Simulation summary

r2SCAN+rVV10 run on KNa2BiO4 (P2/c) finished: magnetic moment = 0.00 μB per atom
r2SCAN+U run on Y8Ti5Tc3O28 (R-3m) finished: largest atomic moment = 1.72 μB, magnetisation = 0.00 T, lead of parallel spins over the best other order = -24 meV per magnetic atom
DFT (r2SCAN) run on Ba2Bi2OSe4 (P2_1/m) finished: formation energy = -1.49 eV per atom
r2SCAN+U+rVV10 run on Mg2MnSnO6 (P-1) (remark: the magnetic order is undecided) finished: magnetic moment = 0.00 μB per atom
r2SCAN+U run on Li2NiMn3O8 (P4_332) finished: bulk modulus = 138 GPa
r2SCAN+U run on CuCrTiO4 (P31m) (remark: the magnetic order is undecided) finished: largest atomic moment = 2.42 μB, magnetisation = 0.05 T, lead of parallel spins over the best other order = -23 meV per magnetic atom
r2SCAN+U run on SrV2O5 (P2_12_12_1) finished: magnetic moment = 0.25 μB per atom
DFT (r2SCAN) run on InTaF3 (P-1) finished: density = 6.53 g/cm³, energy above competing phases = 43 meV/atom, cohesive energy = 5.06 eV/atom, states at Fermi level = 0.09 per eV per atom